Simulation summary

formula & space group & theory & calculated least direct gap [eV] \\
\hline
FLiBe & No. 121 & DFT-HSE06 & 10.38 \\